Calculated properties

Crystal & Case & Theory & Remark & Result \\
\hline
Mg in place of one Si atom in the top plane of the Si/Ti-terminated Ti5Si3(0001) surface & Mg relaxes off the site & BEEF-vdW on rescaled rev-vdW-DF2 geometries & the same calculation in rev-vdW-DF2 missed its lab check on pure metals; not fully relaxed & substitution energy (Mg taken from solid Mg, Si returned to solid Si) 1.79 eV \\
Na on Zr's site in amorphous ZrB2 & mean over sites & PBEsol on r²SCAN geometries & not checked against measurements; a learned potential made the glass & substitution energy (against bulk Na and bulk Zr) 3.17 eV \\
substitutional Nb at the Al site 4.1 Å below the Al/Co-terminated CoAl(110) surface & - & r²SCAN+rVV10 on rescaled rev-vdW-DF2 geometries & the same calculation in rev-vdW-DF2 missed its lab check on pure metals; the slab may have a lower magnetic state & substitution energy (Nb taken from solid Nb, Al returned to solid Al) 1.16 eV \\
Zr_Si in ScSi(010) (Sc-terminated, site depth 0.4 Å) & lattice constants c < a < b & rev-vdW-DF2 & this method missed its lab check on pure metals; not fully relaxed & substitution energy (Zr taken from solid Zr, Si returned to solid Si) 2.94 eV \\
Sb_Mo defect 4.6 Å beneath the Si-terminated hexagonal MoSi2(10-11) surface & - & r²SCAN+rVV10 on rescaled rev-vdW-DF2 geometries & the same calculation in rev-vdW-DF2 missed its lab check on pure metals & substitution energy (Sb taken from gaseous SbH3 minus 3/2 H2, Mo returned to solid Mo) 4.97 eV \\
Ir in place of one Ru atom in the top plane of the Ru(0001) surface & - & rev-vdW-DF2 & this method missed its lab check on pure metals & substitution energy (Ir taken from solid Ir, Ru returned to solid Ru) -0.34 eV; segregation energy (from the like site 4.2 Å deep, negative if this site is favored) -0.10 eV \\
substitutional Rh at the Co site 3.0 Å below the Co/Si-terminated CoSi(100) surface & - & rev-vdW-DF2 & this method missed its lab check on pure metals; the clean slab may be magnetic & substitution energy (Rh taken from solid Rh, Co returned to ferromagnetic solid Co) -0.11 eV \\
Mo-site Si in amorphous Mo2C & averaged over sites & RPBE on r²SCAN geometries & not checked against measurements; a learned potential made the glass & substitution energy (against bulk Si and bulk Mo) 0.09 eV \\
substitutional H at a lattice site 1.9 Å below the ferromagnetic Co(0001) surface & H against the vacancy wall, formation of the vacancy counted & BEEF-vdW on rescaled rev-vdW-DF2 geometries & the same calculation in rev-vdW-DF2 missed its lab check on pure metals & substitution energy (H taken from gaseous ½ H2, Co returned to ferromagnetic solid Co) 2.01 eV; segregation energy (from the like site 4.0 Å deep, negative if this site is favored) 0.00 eV \\
substitutional As on one Si site 5.6 Å below the Si-terminated ZrSi2(021) surface & lattice constants c < a < b & rev-vdW-DF2 & this method missed its lab check on pure metals & substitution energy (As taken from gaseous AsH3 minus 3/2 H2, Si returned to solid Si) -0.76 eV \\
Nb_Ir in IrSi(011) (Si-terminated, site depth 3.5 Å) & lattice constants ordered b < a < c & RPBE on rescaled rev-vdW-DF2 geometries & the same calculation in rev-vdW-DF2 missed its lab check on pure metals & substitution energy (Nb taken from solid Nb, Ir returned to solid Ir) 0.73 eV \\
single Ni-for-Ta substitution 3.7 Å deep in the N-terminated ε-TaN(10-11) slab & - & rev-vdW-DF2 & this method missed its lab check on pure metals & substitution energy (Ni taken from ferromagnetic solid Ni, Ta returned to solid Ta) 4.23 eV \\